Calculated properties

compound; space group; case; functional; remark; isotropic component of the germanium-73 hyperfine tensor [MHz]; anisotropic ⁷³Ge hyperfine coupling constant b (A∥ = a + 2b) [MHz]
diamond-cubic germanium; Fd-3m; substitutional Y atom, at the measured lattice, charge 0, spin 1/2, about C3v symmetry, nucleus: Ge with 4 Ge at 2.46 to 2.52 Å, 2.52 Å from the atom with the most spin, mean of 3 alike; HSE06; "this charge is never the stable one; probably depends on the cell's size; sensitive to the k-mesh; the isotropic part lacks core polarization"; -11.1; -1.64